LaTe$_2$S in Cmcm, No. 63; PBEsol; net spin moment 0.0 μB per atom
beryllium silicon nitride (BeSiN$_2$) in Pmc2$_1$, No. 26; Boltzmann equation in r2SCAN; relative coherence contribution to the lattice thermal conductivity at 300 K (BTE, r2SCAN) 0.05 %; max-to-min anisotropy ratio of the phonon thermal conductivity at 300 K from r²SCAN BTE calculations 1.93; r2SCAN BTE phonon thermal conductivity κ$_{ph}$ in the direction of poorest heat conduction at 300 K 142.18 W/mK; average relative linewidth ⟨Γ/ω⟩ at 300 K from the r2SCAN phonon Boltzmann equation 0.15 %; direction-averaged lattice contribution to the thermal conductivity at 300 K from Boltzmann transport theory at the r2SCAN level 195.57 W/mK; direction-averaged κ$_L$ (r2SCAN, 300 K, 20 nm grains) 29.7 W/mK
ZnAl$_2$GeSb$_4$ in I-42m, No. 121, (102)-oriented surface; r²SCAN; ionization energy 4.9 eV
CaAgBiTe$_3$ in P3m1, No. 156; r2SCAN+rVV10; theoretical VBM–CBM gap 0.9 eV
HfTe in P-6m2, No. 187; Boltzmann transport with scattering in proportion to the density of states (r2SCAN's bands fitted to HSE06's, with spin-orbit coupling); Seebeck coefficient S at 600 K and zero doping for a scattering rate proportional to the density of states 62 uV/K; Seebeck coefficient at 600 K and an electron concentration of 10²⁰ cm⁻³ with a scattering rate proportional to the density of states 76 uV/K; S (p = 10²⁰ cm⁻³, T = 600 K, τ⁻¹ ∝ DOS) 33 uV/K
Y$_7$ScO$_{12}$ in C2/c, No. 15; HSE06; theoretical VBM–CBM gap 5.5 eV
GeTc$_2$O$_6$ in P-31m, No. 162; r²SCAN; cell volume per atom 10 Å3/atom
ScZr$_3$Ru$_4$ in Im-3m, No. 229, (110)-oriented surface; r²SCAN; surface energy γ 2.4 J/m2